{"compound": "Au₄NI", "space_group": "I-4m2", "system": "(100) surface plane, film thickness 10.8 Å", "method": "DFT-PBEsol", "work function φ [eV]": 4.41}
{"compound": "AlPS3", "system": "sheet", "method": "RPBE", "work function φ [eV]": 4.44}
{"compound": "SbVS₄", "space_group": "P2/m", "system": "2D slab, 2 ML", "method": "rVV10", "remark": "doubtful", "work function φ [eV]": 5.77}
{"compound": "CoSi", "system": "thin (001)-oriented layer, around 9 angstroms thick, outermost cobalt swapped out for palladium", "method": "DFT (LDA)", "work function φ [eV]": 4.88}
{"compound": "ordered NbAs₁.₅P₀.₅", "space_group": "Cm", "system": "(010) surface plane, film thickness 5.0 Å", "method": "DFT-PBEsol", "work function φ [eV]": 4.37}
{"compound": "Hf2Te3S3", "space_group": "Pm", "system": "sheet, 1 layer", "method": "DFT (LDA)", "remark": "doubtful", "work function φ [eV]": 5.12}
{"compound": "NiCu", "system": "(11-20) film, about 7 Å thick ({110} on the underlying cubic axes), with Pt for the outermost Cu", "method": "DFT-r2SCAN", "work function φ [eV]": 4.83}
{"compound": "SbGaSe₂Te", "space_group": "Cm", "system": "2D slab, 2 ML", "method": "PBE+D3(BJ)", "remark": "doubtful", "work function φ [eV]": 4.53}
{"compound": "CsZr₂As₂", "space_group": "I4/mmm", "system": "(100) surface plane, film thickness 9.1 Å", "method": "DFT-PBE", "work function φ [eV]": 3.41}
{"compound": "FeRh", "system": "thin (110)-oriented layer, around 8 angstroms thick, outermost iron swapped out for magnesium", "method": "DFT-r2SCAN", "work function φ [eV]": 4.20}
{"compound": "vulcanite (CuTe)", "space_group": "Pmmn", "system": "2D slab, 2 ML", "method": "revPBE+D3(BJ)", "work function φ [eV]": 4.34}
{"compound": "HfTaNbC₃", "space_group": "P3m1", "system": "(11-20) surface plane, film thickness 9.5 Å", "method": "DFT-PBE", "work function φ [eV]": 3.42}
{"compound": "fcc Cu", "system": "(001) surface plane, film thickness 10.7 Å", "method": "r2SCAN+rVV10", "work function φ [eV]": 4.65, "observed": "work function 4.59 eV (fcc, single crystal, (001) face)"}
{"compound": "FeTaO₄", "space_group": "P2₁/c", "system": "(001) surface plane, film thickness 7.6 Å", "method": "DFT-PBEsol", "remark": "not the ground state; doubtful", "work function φ [eV]": 5.57}
{"compound": "AgAl₅", "space_group": "C2/m", "system": "(100) surface plane, film thickness 21.2 Å", "method": "DFT-PBE", "work function φ [eV]": 4.01}
{"compound": "PdPb₂", "space_group": "I4/mcm", "system": "(101) surface plane, film thickness 6.8 Å", "method": "DFT-PBE", "work function φ [eV]": 3.89}
{"compound": "ReRu", "space_group": "R-3m", "system": "(10-10) surface, 5.5 Å film", "method": "DFT-PBEsol", "work function φ [eV]": 4.69}
{"compound": "Nb₂W₃Mo₂", "space_group": "C2/m", "system": "(100) surface plane, film thickness 9.9 Å", "method": "DFT-r2SCAN", "work function φ [eV]": 3.85}
{"compound": "IrInBi", "space_group": "F-43m", "system": "(110) surface plane, film thickness 4.6 Å", "method": "PW91", "work function φ [eV]": 4.21}
{"compound": "CrSn2", "space_group": "P6422", "system": "(0001) surface, 7.4 Å film", "method": "DFT-PBEsol", "work function φ [eV]": 4.19}
{"compound": "WAs", "space_group": "I4₁md", "system": "(110) surface plane, film thickness 7.1 Å", "method": "AM05", "work function φ [eV]": 4.33}
{"compound": "Ti2PtPdSi2", "space_group": "Pmn21", "system": "(100) surface, 7.6 Å film", "method": "revTPSS", "work function φ [eV]": 4.48}
{"compound": "zinc-blende BP", "system": "(110) surface plane, film thickness 4.8 Å", "method": "DFT-PBE", "work function φ [eV]": 5.84}
{"compound": "Ta3CN2", "space_group": "Amm2", "system": "(010) surface, 13.7 Å film", "method": "DFT-PBE", "work function φ [eV]": 4.10}
{"compound": "PtSeTe", "space_group": "P-3m1", "system": "(10-10) surface plane, film thickness 17.0 Å", "method": "PW91", "work function φ [eV]": 5.18}
{"compound": "VSn2S6", "space_group": "C2/m", "system": "sheet, 1 layer", "method": "DFT (LDA)", "work function φ [eV]": 6.21}
{"compound": "fcc Ag", "system": "(001) surface plane, film thickness 6.2 Å", "method": "DFT-PBEsol", "work function φ [eV]": 4.44, "observed": "work function 4.64 eV (fcc, single crystal, (001) face)"}
{"compound": "CuO", "space_group": "P4₂/mmc", "system": "(101) surface plane, film thickness 7.6 Å", "method": "DFT-PBEsol", "work function φ [eV]": 5.44, "observed": "CuO (C2/c): work function 5.34 eV (photoelectric threshold of semiconductor, surface possibly not fully clean)"}
{"compound": "C49 TiSi₂", "system": "(001) surface plane, film thickness 3.6 Å", "method": "DFT (LDA)", "work function φ [eV]": 4.51, "observed": "TiSi2 (Fddd): work function 3.95 eV"}
{"compound": "ZrVC₂", "space_group": "R-3m", "system": "(10-10) surface plane, film thickness 3.6 Å", "method": "DFT-r2SCAN", "work function φ [eV]": 3.20}
{"compound": "MoSiC₂", "space_group": "P3m1", "system": "(11-20) surface plane, film thickness 4.7 Å", "method": "DFT-r2SCAN", "work function φ [eV]": 4.61}
{"compound": "WTaO₄", "space_group": "P-42₁m", "system": "(100) surface plane, film thickness 7.5 Å", "method": "DFT-PBE", "work function φ [eV]": 4.72}